Simulation summary

r2SCAN+rVV10 run on β-Si3N4(0001) with 6.0 NH2 and 6.0 NH per nm², C atom (in C8H21N3Ta; bonded to N and 3 C) of the adsorbed product of the step N-Ta(NtBu)(NEt2)2* + NH3 → N-Ta(NtBu)(NH2)(NEt2)* + HNEt2 (earlier: Ta(NtBu)(NEt2)3 binds at N-H and loses NEt2 as HNEt2), coverage 0.67 per nm² (remark: the product may have lower forms) finished: carbon–nitrogen bond length = 1.44 Å, C-C bond length (min) = 1.53 Å, maximum C–C bond length = 1.54 Å, height along the surface normal, measured from the adsorbate-free slab's topmost heavy atom = 3.4 Å
r2SCAN+rVV10 run on α-cristobalite SiO2(101) with 4.9 single silanols per nm², C atom (in a molecule with no bond to the surface; bonded to N and 3 C; one of 2 alike) of intact adsorbed Mo(NtBu)2(NMe2)2, coverage 0.61 per nm² finished: carbon–nitrogen bond length = 1.46 Å, C–C bond length = 1.53 Å, height along the surface normal, measured from the adsorbate-free slab's topmost heavy atom = 2.8 Å